DFT results

According to PBEsol, ReNiSn (P-43m, cubic) (at 20 gigapascals) has a spectral reflectance at 589 nm of 55.80 %, a refractive index at 589 nm of 3.679, an extinction coefficient k at 589 nm of 3.376, a refractive index at 193 nm of 1.668 and an extinction coefficient k at 193 nm of 2.545. At the PBEsol0 level, GeCl3 (R-3, rhombohedral) (at 3 gigapascals) (remark: doubtful: the result may owe much to the strain of another method's geometry) shows a spectral reflectance at 589 nm of 8.845 %, a refractive index at 589 nm of 1.847, a refractive index at 193 nm of 2.168 and an extinction coefficient k at 193 nm of 0.300. At the OFR2 level, VTi2Si3C6 (P3m1, trigonal) (ε_[11-20] = +2%, uniaxial) shows a spectral reflectance at 589 nm of 40.34 %, a refractive index at 589 nm of 4.177, an extinction coefficient k at 589 nm of 1.099, a refractive index at 193 nm of 1.989 and an extinction coefficient k at 193 nm of 1.782. According to PBEsol, V7Si (I4/mmm, tetragonal) (remark: doubtful: two programs disagree under PBEsol) has a spectral reflectance at 589 nm of 52.07 %, an extinction coefficient k at 589 nm of 2.980 and an extinction coefficient k at 193 nm of 2.320. According to PBEsol, ScCdGa (P-6m2, hexagonal) (same cell size and shape as ScAgGa) has a spectral reflectance at 589 nm of 47.70 %, a refractive index at 589 nm of 3.034, an extinction coefficient k at 589 nm of 2.633, a refractive index at 193 nm of 0.768 and an extinction coefficient k at 193 nm of 2.269. According to r²SCAN, AgNiS2 (P63/mmc) (+0.75% biaxial strain in the (0001) plane) has a spectral reflectance at 589 nm of 48.62 %, a refractive index at 589 nm of 3.235, an extinction coefficient k at 589 nm of 2.692, a refractive index at 193 nm of 1.278 and an extinction coefficient k at 193 nm of 1.097. According to rev-vdW-DF2, 2H-WTe2 (ε_[11-20] = +0.75%, uniaxial) has a spectral reflectance at 589 nm of 47.29 %, a refractive index at 589 nm of 4.762, an extinction coefficient k at 589 nm of 1.714, a refractive index at 193 nm of 1.637 and an extinction coefficient k at 193 nm of 2.061. According to PBEsol, TiGeO4 (I-4) (on the lattice of SiGeO4) (remark: doubtful: the pseudopotential, basis or grid may have caused an error) has a spectral reflectance at 589 nm of 10.04 % and a refractive index at 589 nm of 1.928. According to r²SCAN, Y4Ge3 (I-43d) (at 1.5 GPa) has a spectral reflectance at 589 nm of 47.17 %, a refractive index at 589 nm of 3.122, an extinction coefficient k at 589 nm of 2.578, a refractive index at 193 nm of 1.744 and an extinction coefficient k at 193 nm of 2.229. At the r²SCAN level, Pd5ZnBi (P4/mmm, tetragonal) (biaxially strained by +3% in the (001) plane, cell otherwise fixed) shows a spectral reflectance at 589 nm of 63.95 %, a refractive index at 589 nm of 2.475, an extinction coefficient k at 589 nm of 3.923, a refractive index at 193 nm of 1.122 and an extinction coefficient k at 193 nm of 1.554. According to PBEsol, UNi2Si2 (P4/nmm) has a spectral reflectance at 589 nm of 53.73 %, a refractive index at 589 nm of 2.995, an extinction coefficient k at 589 nm of 3.151, a refractive index at 193 nm of 2.182, an extinction coefficient k at 193 nm of 2.205 and a minimum optical phonon frequency ω_min at the Γ point (imaginary modes negative) of 56.60 cm⁻¹. According to rev-vdW-DF2, Ta2SnS2Se4 (P3m1, trigonal) has a spectral reflectance at 589 nm of 30.62 %, a refractive index at 589 nm of 3.422, an extinction coefficient k at 589 nm of 0.416, a refractive index at 193 nm of 1.957 and an extinction coefficient k at 193 nm of 2.447. According to MGGAC, TiAg6Al (Pmm2, orthorhombic) has a spectral reflectance at 589 nm of 63.06 %, a refractive index at 589 nm of 3.219, an extinction coefficient k at 589 nm of 4.131, a refractive index at 193 nm of 1.110 and an extinction coefficient k at 193 nm of 1.692. At the TASK level, rhombohedral graphite (C) (R-3m) shows a spectral reflectance at 589 nm of 26.15 %, a refractive index at 589 nm of 2.430, an extinction coefficient k at 589 nm of 1.181, a refractive index at 193 nm of 0.814 and an extinction coefficient k at 193 nm of 0.901. Experimentally, C (diamond, Fd-3m) has a refractive index of 2.41 (at 600 nm). At the HSE06+BSE level, wadsleyite (Mg2SiO4) (at 10 gigapascals) shows a spectral reflectance at 589 nm of 7.089 % and a refractive index at 589 nm of 1.726. In the lab, Mg2SiO4 (β, Imma) at ambient pressure shows a refractive index of 1.702 (polycrystal, at 589 nm, mean index, very fine-grained pseudo-isotropic sample). According to r²SCAN, ZnTiN2 (I41/amd, tetragonal) has a spectral reflectance at 589 nm of 46.13 %, a refractive index at 589 nm of 4.887, an extinction coefficient k at 589 nm of 1.277, a refractive index at 193 nm of 2.253 and an extinction coefficient k at 193 nm of 1.885.